Computed values

1. NaNiO2(100) slab [Pmmn, #59], d_slab = 5.6 Å: r2SCAN+rVV10 ionization potential (IP) 4.23 eV
2. YFe3Ni2 [P6/mmm, #191], neutral V_Y center, 36-atom host supercell: r2SCAN+rVV10 electronic DOS in a window of about ±0.4 eV centered on the Fermi energy 0.780 states/eV per atom, spin polarisation of the electronic states near the Fermi level -64.13 %, net spin magnetization integrated over the cell 53.77 μB, maximum atom-resolved spin moment 2.917 μB
3. TiRuO3 [R-3, #148], neutral Ti_Ru center, relative to the pure elements, supercell of 40 atoms: r2SCAN+D3(BJ) E_f -5.47 eV
4. Al4TeSeS2 [Cm, #8]: rev-vdW-DF2 (remark: doubtful) hole eff. mass (directional harmonic avg.) 0.400 mₑ
5. BaAu2Si(110) slab [I41/amd, #141], d_slab = 5.6 Å: MS-B86bl (remark: doubtful: it includes the strain energy of another functional's geometry) surface energy σ 0.65 J m⁻²
6. Zr3Ta5C8 [C2/m, #12], neutral V_C center (site 1 of 4), 48-atom host supercell: r2SCAN meta-GGA average outward movement of the atoms coordinating the defect site 0.112 Å, largest displacement of a host atom 0.151 Å
7. IrPtCuAl [F-43m, #216]: LAK (remark: doubtful) electronic DOS in a window of about ±0.4 eV centered on the Fermi energy 0.369 states/eV per atom
8. InSnSe3(001) slab [P-1, #2], d_slab = 21.6 Å: PET-OMat-S (machine-learned potential) surface energy σ 0.27 J m⁻²